Calculated properties

MoN [Pnma], H migration by the interstitial mechanism | r2SCAN (remark: not checked against measurements) | migration energy E_m within the (100) plane excluding ZPE 0.57 eV | zero-point-corrected activation energy for migration in the (100) plane 0.60 eV